Simulation summary

[hybrid DFT (HSE06)] TlIn2GaTe4 in I222, no. 23: electron Fermi-surface complexity factor calculated with the HSE06 hybrid functional = 1.5, HSE06 electron effective mass along the lightest direction = 0.44 m_0, HSE06 conduction-band effective mass in the heavy-mass direction = 0.92 m_0, minimum same-k energy spacing from the lowest conduction band to the next near the conduction band minimum in HSE06 = 0.81 eV, assured electron Fermi-surface complexity factor Nv*K* at the HSE06 level = 1.4, assured electron DOS mass mde calculated with the HSE06 hybrid functional = 0.60 m_0
[hybrid DFT (HSE06)] Ag2InGaTe4 in I-4, no. 82: electron Fermi-surface complexity factor calculated with the HSE06 hybrid functional = 0.9, HSE06 electron effective mass along the lightest direction = 0.09 m_0, HSE06 conduction-band effective mass in the heavy-mass direction = 0.09 m_0, minimum same-k energy spacing from the lowest conduction band to the next near the conduction band minimum in HSE06 = 1.54 eV, assured electron Fermi-surface complexity factor Nv*K* at the HSE06 level = 0.9, assured electron DOS mass mde calculated with the HSE06 hybrid functional = 0.09 m_0
[hybrid DFT (HSE06)] 3R-AgGaO2: electron Fermi-surface complexity factor calculated with the HSE06 hybrid functional = 1.1, HSE06 electron effective mass along the lightest direction = 0.25 m_0, HSE06 conduction-band effective mass in the heavy-mass direction = 0.49 m_0, assured electron Fermi-surface complexity factor Nv*K* at the HSE06 level = 1.1, assured electron DOS mass mde calculated with the HSE06 hybrid functional = 0.38 m_0, minimum vertical separation between the two lowest conduction bands near the CBM (HSE06, up to 5 eV) = 4.62 eV
[hybrid DFT (HSE06)] Bi3B5O12 in Pnma, no. 62: electron Fermi-surface complexity factor calculated with the HSE06 hybrid functional = 1.8, HSE06 electron effective mass along the lightest direction = 1.40 m_0, minimum same-k energy spacing from the lowest conduction band to the next near the conduction band minimum in HSE06 = 0.00 eV, assured electron Fermi-surface complexity factor Nv*K* at the HSE06 level = 1.8, assured electron DOS mass mde calculated with the HSE06 hybrid functional = 3.61 m_0, minimum vertical separation between the two lowest conduction bands near the CBM (HSE06, up to 5 eV) = 0.00 eV
[hybrid DFT (HSE06)] MoOF3 in Cmcm (remark: without spin-orbit coupling): electron Fermi-surface complexity factor calculated with the HSE06 hybrid functional = 11.6, HSE06 electron effective mass along the lightest direction = 0.21 m_0, HSE06 conduction-band effective mass in the heavy-mass direction = 10.08 m_0, minimum same-k energy spacing from the lowest conduction band to the next near the conduction band minimum in HSE06 = 0.31 eV, assured electron Fermi-surface complexity factor Nv*K* at the HSE06 level = 5.8, assured electron DOS mass mde calculated with the HSE06 hybrid functional = 1.56 m_0
[hybrid DFT (HSE06)] BaYAgTe3 in Cmcm: electron Fermi-surface complexity factor calculated with the HSE06 hybrid functional = 1.2, HSE06 electron effective mass along the lightest direction = 0.30 m_0, HSE06 conduction-band effective mass in the heavy-mass direction = 0.97 m_0, minimum same-k energy spacing from the lowest conduction band to the next near the conduction band minimum in HSE06 = 0.31 eV, assured electron Fermi-surface complexity factor Nv*K* at the HSE06 level = 1.2, assured electron DOS mass mde calculated with the HSE06 hybrid functional = 0.62 m_0
[hybrid DFT (HSE06)] HgGa4As4S in R3m: electron Fermi-surface complexity factor calculated with the HSE06 hybrid functional = 0.9, HSE06 electron effective mass along the lightest direction = 0.08 m_0, HSE06 conduction-band effective mass in the heavy-mass direction = 0.08 m_0, minimum same-k energy spacing from the lowest conduction band to the next near the conduction band minimum in HSE06 = 0.56 eV, assured electron Fermi-surface complexity factor Nv*K* at the HSE06 level = 0.9, assured electron DOS mass mde calculated with the HSE06 hybrid functional = 0.07 m_0
[hybrid DFT (HSE06)] BaCu2SnS4 in P3121: electron Fermi-surface complexity factor calculated with the HSE06 hybrid functional = 0.9, HSE06 electron effective mass along the lightest direction = 0.23 m_0, HSE06 conduction-band effective mass in the heavy-mass direction = 0.24 m_0, minimum same-k energy spacing from the lowest conduction band to the next near the conduction band minimum in HSE06 = 0.71 eV, assured electron Fermi-surface complexity factor Nv*K* at the HSE06 level = 0.9, assured electron DOS mass mde calculated with the HSE06 hybrid functional = 0.22 m_0
[hybrid DFT (HSE06)] Tl4SnSe4 in P21/c: electron Fermi-surface complexity factor calculated with the HSE06 hybrid functional = 3.5, HSE06 electron effective mass along the lightest direction = 0.40 m_0, HSE06 conduction-band effective mass in the heavy-mass direction = 1.53 m_0, minimum same-k energy spacing from the lowest conduction band to the next near the conduction band minimum in HSE06 = 0.00 eV, assured electron Fermi-surface complexity factor Nv*K* at the HSE06 level = 3.5, assured electron DOS mass mde calculated with the HSE06 hybrid functional = 1.45 m_0
[hybrid DFT (HSE06)] Os2Ge3 in P-4c2, no. 116: electron Fermi-surface complexity factor calculated with the HSE06 hybrid functional = 1.9, HSE06 electron effective mass along the lightest direction = 1.51 m_0, HSE06 conduction-band effective mass in the heavy-mass direction = 1.89 m_0, minimum same-k energy spacing from the lowest conduction band to the next near the conduction band minimum in HSE06 = 0.13 eV, assured electron Fermi-surface complexity factor Nv*K* at the HSE06 level = 1.7, assured electron DOS mass mde calculated with the HSE06 hybrid functional = 1.76 m_0
[hybrid DFT (HSE06)] Ag3VO4 in C2/c: electron Fermi-surface complexity factor calculated with the HSE06 hybrid functional = 2.1, HSE06 electron effective mass along the lightest direction = 0.88 m_0, HSE06 conduction-band effective mass in the heavy-mass direction = 3.82 m_0, minimum same-k energy spacing from the lowest conduction band to the next near the conduction band minimum in HSE06 = 0.87 eV, assured electron Fermi-surface complexity factor Nv*K* at the HSE06 level = 2.1, assured electron DOS mass mde calculated with the HSE06 hybrid functional = 2.54 m_0
[hybrid DFT (HSE06)] ZnBeO2 in Pna2_1, no. 33: electron Fermi-surface complexity factor calculated with the HSE06 hybrid functional = 1, HSE06 electron effective mass along the lightest direction = 0.39 m_0, HSE06 conduction-band effective mass in the heavy-mass direction = 0.44 m_0, assured electron Fermi-surface complexity factor Nv*K* at the HSE06 level = 1, assured electron DOS mass mde calculated with the HSE06 hybrid functional = 0.40 m_0, minimum vertical separation between the two lowest conduction bands near the CBM (HSE06, up to 5 eV) = 3.53 eV
[hybrid DFT (HSE06)] CuPt-ordered GaAlAs2 in R3m, no. 160: electron Fermi-surface complexity factor calculated with the HSE06 hybrid functional = 1, HSE06 electron effective mass along the lightest direction = 0.09 m_0, HSE06 conduction-band effective mass in the heavy-mass direction = 0.17 m_0, minimum same-k energy spacing from the lowest conduction band to the next near the conduction band minimum in HSE06 = 0.94 eV, assured electron Fermi-surface complexity factor Nv*K* at the HSE06 level = 1, assured electron DOS mass mde calculated with the HSE06 hybrid functional = 0.11 m_0
[hybrid DFT (HSE06)] BaInGeF in P3m1: electron Fermi-surface complexity factor calculated with the HSE06 hybrid functional = 5.6, HSE06 electron effective mass along the lightest direction = 0.04 m_0, HSE06 conduction-band effective mass in the heavy-mass direction = 3.01 m_0, minimum same-k energy spacing from the lowest conduction band to the next near the conduction band minimum in HSE06 = 1.33 eV, assured electron Fermi-surface complexity factor Nv*K* at the HSE06 level = 5.6, assured electron DOS mass mde calculated with the HSE06 hybrid functional = 0.19 m_0
[hybrid DFT (HSE06)] BiScO4 in P2/c, no. 13: electron Fermi-surface complexity factor calculated with the HSE06 hybrid functional = 1, HSE06 electron effective mass along the lightest direction = 0.36 m_0, HSE06 conduction-band effective mass in the heavy-mass direction = 0.75 m_0, minimum same-k energy spacing from the lowest conduction band to the next near the conduction band minimum in HSE06 = 1.63 eV, assured electron Fermi-surface complexity factor Nv*K* at the HSE06 level = 1, assured electron DOS mass mde calculated with the HSE06 hybrid functional = 0.44 m_0
[hybrid DFT (HSE06)] GaGeI in Cmcm, no. 63: electron Fermi-surface complexity factor calculated with the HSE06 hybrid functional = 4, HSE06 electron effective mass along the lightest direction = 0.12 m_0, HSE06 conduction-band effective mass in the heavy-mass direction = 0.43 m_0, minimum same-k energy spacing from the lowest conduction band to the next near the conduction band minimum in HSE06 = 0.00 eV, assured electron Fermi-surface complexity factor Nv*K* at the HSE06 level = 1.2, assured electron DOS mass mde calculated with the HSE06 hybrid functional = 0.17 m_0
[hybrid DFT (HSE06)] MgZn3O4 in Cm, no. 8: electron Fermi-surface complexity factor calculated with the HSE06 hybrid functional = 1, HSE06 electron effective mass along the lightest direction = 0.29 m_0, HSE06 conduction-band effective mass in the heavy-mass direction = 0.29 m_0, assured electron Fermi-surface complexity factor Nv*K* at the HSE06 level = 1, assured electron DOS mass mde calculated with the HSE06 hybrid functional = 0.28 m_0, minimum vertical separation between the two lowest conduction bands near the CBM (HSE06, up to 5 eV) = 4.40 eV
[hybrid DFT (HSE06)] SrZn2O3 in Immm, no. 71: electron Fermi-surface complexity factor calculated with the HSE06 hybrid functional = 1, HSE06 electron effective mass along the lightest direction = 0.30 m_0, HSE06 conduction-band effective mass in the heavy-mass direction = 0.34 m_0, minimum same-k energy spacing from the lowest conduction band to the next near the conduction band minimum in HSE06 = 2.97 eV, assured electron Fermi-surface complexity factor Nv*K* at the HSE06 level = 1, assured electron DOS mass mde calculated with the HSE06 hybrid functional = 0.31 m_0
[hybrid DFT (HSE06)] BiAl(BO3)2 in C2, no. 5: electron Fermi-surface complexity factor calculated with the HSE06 hybrid functional = 0.9, HSE06 electron effective mass along the lightest direction = 1.06 m_0, HSE06 conduction-band effective mass in the heavy-mass direction = 2.87 m_0, minimum same-k energy spacing from the lowest conduction band to the next near the conduction band minimum in HSE06 = 1.47 eV, assured electron Fermi-surface complexity factor Nv*K* at the HSE06 level = 0.9, assured electron DOS mass mde calculated with the HSE06 hybrid functional = 1.60 m_0
[hybrid DFT (HSE06)] orthorhombic LaInO3 in Pnma: electron Fermi-surface complexity factor calculated with the HSE06 hybrid functional = 1, HSE06 electron effective mass along the lightest direction = 0.39 m_0, HSE06 conduction-band effective mass in the heavy-mass direction = 0.47 m_0, minimum same-k energy spacing from the lowest conduction band to the next near the conduction band minimum in HSE06 = 2.13 eV, assured electron Fermi-surface complexity factor Nv*K* at the HSE06 level = 1, assured electron DOS mass mde calculated with the HSE06 hybrid functional = 0.44 m_0
[hybrid DFT (HSE06)] Mo2TeSe3 in P3m1, no. 156: electron Fermi-surface complexity factor calculated with the HSE06 hybrid functional = 7.3, HSE06 electron effective mass along the lightest direction = 0.51 m_0, HSE06 conduction-band effective mass in the heavy-mass direction = 1.01 m_0, minimum same-k energy spacing from the lowest conduction band to the next near the conduction band minimum in HSE06 = 0.46 eV, assured electron Fermi-surface complexity factor Nv*K* at the HSE06 level = 3, assured electron DOS mass mde calculated with the HSE06 hybrid functional = 1.39 m_0
[hybrid DFT (HSE06)] defect chalcopyrite HgIn2Te4 in I-4: electron Fermi-surface complexity factor calculated with the HSE06 hybrid functional = 0.9, HSE06 electron effective mass along the lightest direction = 0.10 m_0, HSE06 conduction-band effective mass in the heavy-mass direction = 0.15 m_0, minimum same-k energy spacing from the lowest conduction band to the next near the conduction band minimum in HSE06 = 0.75 eV, assured electron Fermi-surface complexity factor Nv*K* at the HSE06 level = 0.9, assured electron DOS mass mde calculated with the HSE06 hybrid functional = 0.11 m_0
[hybrid DFT (HSE06)] Cu2ZnSnS4 in I-4, no. 82: electron Fermi-surface complexity factor calculated with the HSE06 hybrid functional = 0.9, HSE06 electron effective mass along the lightest direction = 0.20 m_0, HSE06 conduction-band effective mass in the heavy-mass direction = 0.20 m_0, minimum same-k energy spacing from the lowest conduction band to the next near the conduction band minimum in HSE06 = 1.56 eV, assured electron Fermi-surface complexity factor Nv*K* at the HSE06 level = 0.9, assured electron DOS mass mde calculated with the HSE06 hybrid functional = 0.19 m_0
[hybrid DFT (HSE06)] chalcopyrite MgSnSb2: electron Fermi-surface complexity factor calculated with the HSE06 hybrid functional = 0.9, HSE06 electron effective mass along the lightest direction = 0.09 m_0, HSE06 conduction-band effective mass in the heavy-mass direction = 0.09 m_0, minimum same-k energy spacing from the lowest conduction band to the next near the conduction band minimum in HSE06 = 0.11 eV, assured electron Fermi-surface complexity factor Nv*K* at the HSE06 level = 0.9, assured electron DOS mass mde calculated with the HSE06 hybrid functional = 0.08 m_0
[hybrid DFT (HSE06)] Tb2SnS5 in Pbam, no. 55 (remark: without spin-orbit coupling): electron Fermi-surface complexity factor calculated with the HSE06 hybrid functional = 1.1, HSE06 electron effective mass along the lightest direction = 0.19 m_0, HSE06 conduction-band effective mass in the heavy-mass direction = 0.57 m_0, minimum same-k energy spacing from the lowest conduction band to the next near the conduction band minimum in HSE06 = 1.13 eV, assured electron Fermi-surface complexity factor Nv*K* at the HSE06 level = 1.1, assured electron DOS mass mde calculated with the HSE06 hybrid functional = 0.27 m_0
[hybrid DFT (HSE06)] spinel HgIn2S4: electron Fermi-surface complexity factor calculated with the HSE06 hybrid functional = 0.9, HSE06 electron effective mass along the lightest direction = 0.11 m_0, HSE06 conduction-band effective mass in the heavy-mass direction = 0.11 m_0, minimum same-k energy spacing from the lowest conduction band to the next near the conduction band minimum in HSE06 = 0.82 eV, assured electron Fermi-surface complexity factor Nv*K* at the HSE06 level = 0.9, assured electron DOS mass mde calculated with the HSE06 hybrid functional = 0.10 m_0
[hybrid DFT (HSE06)] HgIn4As4Se in R3m, no. 160: electron Fermi-surface complexity factor calculated with the HSE06 hybrid functional = 0.8, HSE06 electron effective mass along the lightest direction = 0.03 m_0, HSE06 conduction-band effective mass in the heavy-mass direction = 0.03 m_0, minimum same-k energy spacing from the lowest conduction band to the next near the conduction band minimum in HSE06 = 1.15 eV, assured electron Fermi-surface complexity factor Nv*K* at the HSE06 level = 0.8, assured electron DOS mass mde calculated with the HSE06 hybrid functional = 0.03 m_0
[hybrid DFT (HSE06)] Cu2ZnSiSe2S2 in C2, no. 5: electron Fermi-surface complexity factor calculated with the HSE06 hybrid functional = 0.9, HSE06 electron effective mass along the lightest direction = 0.20 m_0, HSE06 conduction-band effective mass in the heavy-mass direction = 0.23 m_0, minimum same-k energy spacing from the lowest conduction band to the next near the conduction band minimum in HSE06 = 0.59 eV, assured electron Fermi-surface complexity factor Nv*K* at the HSE06 level = 0.9, assured electron DOS mass mde calculated with the HSE06 hybrid functional = 0.20 m_0
[hybrid DFT (HSE06)] Gd2MoO6 in C2/c (remark: without spin-orbit coupling): electron Fermi-surface complexity factor calculated with the HSE06 hybrid functional = 1.1, HSE06 electron effective mass along the lightest direction = 4.88 m_0, HSE06 conduction-band effective mass in the heavy-mass direction = 30.86 m_0, minimum same-k energy spacing from the lowest conduction band to the next near the conduction band minimum in HSE06 = 0.00 eV, assured electron Fermi-surface complexity factor Nv*K* at the HSE06 level = 0.5, assured electron DOS mass mde calculated with the HSE06 hybrid functional = 4.86 m_0
[hybrid DFT (HSE06)] BiTa2O6F in Imma, no. 74: electron Fermi-surface complexity factor calculated with the HSE06 hybrid functional = 0.9, HSE06 electron effective mass along the lightest direction = 0.62 m_0, HSE06 conduction-band effective mass in the heavy-mass direction = 1.39 m_0, minimum same-k energy spacing from the lowest conduction band to the next near the conduction band minimum in HSE06 = 0.38 eV, assured electron Fermi-surface complexity factor Nv*K* at the HSE06 level = 0.9, assured electron DOS mass mde calculated with the HSE06 hybrid functional = 0.79 m_0
[hybrid DFT (HSE06)] In3AsS3 in Cm, no. 8: electron Fermi-surface complexity factor calculated with the HSE06 hybrid functional = 1, HSE06 electron effective mass along the lightest direction = 0.14 m_0, HSE06 conduction-band effective mass in the heavy-mass direction = 0.22 m_0, minimum same-k energy spacing from the lowest conduction band to the next near the conduction band minimum in HSE06 = 1.05 eV, assured electron Fermi-surface complexity factor Nv*K* at the HSE06 level = 1, assured electron DOS mass mde calculated with the HSE06 hybrid functional = 0.16 m_0
[hybrid DFT (HSE06)] InSn2Br5 in I4/mcm, no. 140: electron Fermi-surface complexity factor calculated with the HSE06 hybrid functional = 3.9, HSE06 electron effective mass along the lightest direction = 0.30 m_0, minimum same-k energy spacing from the lowest conduction band to the next near the conduction band minimum in HSE06 = 0.41 eV, assured electron Fermi-surface complexity factor Nv*K* at the HSE06 level = 3.1, assured electron DOS mass mde calculated with the HSE06 hybrid functional = 0.94 m_0, minimum vertical separation between the two lowest conduction bands near the CBM (HSE06, up to 5 eV) = 0.41 eV